First-principles data

the reaction Zr(MeCp)* → Zr(cyclo[C(CH2)CHCHCHCH])* + H* on Al-terminated D023-ZrAl3(110) | rev-vdW-DF2 (remark: this method puts whole depositions too far uphill) | ΔE_rxn (species adsorbed separately) 0.27 eV
the reaction N2H4* → NH2NH* + H* on Ir(111) precovered with 7.8 CO per nm², 1.03 nm² cell | optB88-vdW//rev-vdW-DF2 (remark: not checked against measurements; the layer rearranges into a higher form than its reference, and a lower one may exist) | ΔE_rxn (species adsorbed separately) -0.06 eV
the reaction Hf(CH3)* → Hf* + CH3* on Hf/N-terminated HfN(100) | optB88-vdW//rev-vdW-DF2 (remark: this method puts whole depositions too far uphill) | ΔE_rxn (species adsorbed separately) 0.58 eV
CH2C* → CH2* + C* on θ-CuAl2(101) (Al/Cu termination) | rev-vdW-DF2 (remark: not checked against measurements; the surface itself rearranges) | ΔE_rxn (species adsorbed separately) 0.46 eV
decomposition of surface-bound HCOOH to surface-bound COOH and H on Mo(321) with 3.0 coadsorbed (CH3)3CN per nm², 1.67 nm² of surface per periodic cell | optB88-vdW//rev-vdW-DF2 (remark: not checked against measurements; the layer rearranges into a lower form than its reference; the layer has a lower arrangement that the search missed; the search may have missed a lower arrangement of the layer) | ΔE_rxn (species adsorbed separately) -0.69 eV
N2O(ads) → NO(ads) + N(ads) on Ru(0001) with 1.3 nm⁻² of preadsorbed 2,3-dimethylbutadiene, 1.59 nm² cell, dmbd: 2,3-dimethylbutadiene | optB88-vdW//rev-vdW-DF2 (remark: not checked against measurements) | ΔE_rxn (species adsorbed separately) -2.29 eV
otherwise adsorbate-free GaSb(110) surface, reaction PH2* + H* → PH* + H2(g) (elimination from an adsorbed fragment; the group's H leaves with the other site's H) at two bonded surface atoms (Ga-PH2 and Sb-H), cell cross-section 1.58 nm² parallel to the surface | r²SCAN+rVV10 (remark: not checked against measurements) | E_rxn to fully separated products 0.47 eV | ΔE(ads. products), pre-desorption reaction energy 0.40 eV | E_des of the gaseous product 0.07 eV
C–H bond scission in adsorbed ethylcyclopentadienyl to give cyclo[C(CHCH3)CHCHCHCH]* + H* on Rh(100) | optB88-vdW//rev-vdW-DF2 (remark: not checked against measurements) | ΔE_rxn (species adsorbed separately) -0.40 eV